First-principles data

O8Si3Zr in Cmmm; PBEsol; atomic volume: 9.0 A^3/atom
L12 Ni3Pd in Pm-3m; SevenNet-l3i5 (machine-learned potential); GH: 62.49 GPa; aggregate Young's modulus Y (VRH): 168.5 GPa; single-crystal elastic constant C11: 237.7 GPa; single-crystal elastic constant C12: 158.7 GPa; single-crystal elastic constant C44: 84.99 GPa; VRH Poisson's ratio: 0.348
O5Ta2 in Pmm2; PBE; effective mass of electrons: 0.57 m0
MoO2, atomically thin sheet; HSE06; calculated bandgap energy: 1.60 eV
ordered IrAuGa1.5Al1.5 in Pm; PET-MAD-S 1.6 (machine-learned potential); lowest zone-center optical phonon frequency (negative if imaginary): 58.45 cm-1
PdPtSe4 in P21/c, -1% strain applied along the [001] axis; rev-vdW-DF2; a-axis lattice constant: 7.860 angstrom; lattice parameter b: 5.787 angstrom; c: 5.861 angstrom; ρ_calc: 7.692 g/cc; average nearest-neighbour interatomic distance: 2.440 angstrom; min. Pt–1NN distance: 2.449 angstrom
C6NbSi5 in P3m1; WC; density of states N(E) averaged over approximately EF ± 0.4 eV: 0.203 states/eV per atom
Ag8KLuSb4 in C2/m; PBE; atomic volume: 22.8 A^3/atom